First-principles data

r2SCAN meta-GGA predicts that zirconium diselenide in P2₁/m has an E_form of -1.50 eV/atom. r2SCAN meta-GGA predicts that CuGeLa₃S₇ in P6₃ has an E_form of -1.80 eV/atom. r2SCAN meta-GGA gives KS₄SiY in P2₁ an E_form of -1.65 eV/atom. r2SCAN meta-GGA predicts that BiCuSCl2 in Cmcm has an E_form of -0.73 eV/atom. r2SCAN meta-GGA predicts that AgBiOS in P4/nmm has an E_form of -0.71 eV/atom. r2SCAN+rVV10 predicts that S₄Se₂W₃ in P3m1 has an E_form of -0.80 eV/atom. r2SCAN+U predicts that Fe₉O₁₀ in P1̄ has an E_form of -1.48 eV/atom. r2SCAN+rVV10 predicts that Al₂CsI₈In in R3̄ has an E_form of -0.93 eV/atom. r2SCAN meta-GGA predicts that AgB₃BaS₆ in Cc has an E_form of -0.88 eV/atom. r2SCAN+U gives CoK₄O₄ in P4₂/nmc an E_form of -1.43 eV/atom. r2SCAN meta-GGA predicts that BaAgF6 in R-3m has an E_form of -2.24 eV/atom. r2SCAN meta-GGA predicts that calcium hydroxychloride in P6₃mc has an E_form of -2.35 eV/atom. r2SCAN meta-GGA predicts that BaMgO₇Te₂ in Ama2 has an E_form of -1.96 eV/atom. r2SCAN+rVV10 predicts that niobium triselenide in P2₁/m has an E_form of -0.80 eV/atom. r2SCAN+rVV10 predicts that Bi₂Sn₂Te₅ in P3̄m1 has an E_form of -0.28 eV/atom. r2SCAN meta-GGA gives AlCr₅S₈ in F4̄3m an E_form of -1.08 eV/atom.